DFT results

Within HSE06, substitutional O on one Se site with an adjacent Se vacancy on the opposite side of free-standing monolayer 2H-MoSe2 is found to have a charge state with the lowest formation energy at midgap EF of 0.00 e, a highest accessible stable charge state q of 0.00 e and a most negative stable charge state of -1 e.

Within r2SCAN+rVV10, an adatom of Hf on free-standing monolayer 2H-WS2 is found to have a charge state with the lowest formation energy at midgap EF of 1 e.

an adatom of Mo on free-standing monolayer MoS2 (2H) under 4% biaxial tension was studied in dielectric-dependent range-separated hybrid r2SCAN, where its charge state with the lowest formation energy at midgap EF equals 1 e, its highest accessible stable charge state q equals 1 e and its most negative stable charge state equals -1 e.

Within r2SCAN+rVV10, Ru on Se's site in free-standing monolayer 2H-WSe2 is found to have a charge state with the lowest formation energy at midgap EF of 0.00 e.

an adatom of Ti on free-standing monolayer h-BN was studied in r2SCAN+rVV10, where its charge state with the lowest formation energy at midgap EF equals 0.00 e.

Within HSE06, C-for-Te substitution in a freestanding 2H-phase MoTe2 monolayer is found to have a charge state with the lowest formation energy at midgap EF of 0.00 e, a highest accessible stable charge state q of 0.00 e and a most negative stable charge state of -1 e.